{"formula": "orthorhombic CaGe2", "sg": "Cmmm", "xc": "DFT-PBEsol", "remark": "doubtful", "mean Fermi velocity [10⁵ m/s]": 7.440}